* CrO (No. 84): r2SCAN+U net moment 0.50 μB per atom
* LiAlS$_{2}$ (No. 19): r²SCAN volume 20.4 Å³ per atom
* NiPtAl$_{3}$ (No. 12): r²SCAN density 7.52 g/cm³, energy above competing phases 15 meV/atom, cohesive energy 5.07 eV/atom, states at Fermi level 0.19 per eV per atom
* GdCoIr2B2 (Cmmm): r²SCAN bulk modulus 241 GPa
* Sr$_{2}$MnCrO$_{6}$ (No. 2): r²SCAN density 5.41 g/cm³, energy above competing phases 35 meV/atom, cohesive energy 5.37 eV/atom
* CaTa$_{2}$O$_{6}$ (No. 59): r²SCAN density 7.91 g/cm³, energy above competing phases 112 meV/atom, cohesive energy 7.07 eV/atom
* NaMnP (P4/nmm): r²SCAN bulk modulus 46 GPa
* NiMn$_{2}$P$_{3}$O$_{9}$F$_{3}$ (No. 164): r2SCAN+rVV10 volume 11.7 Å³ per atom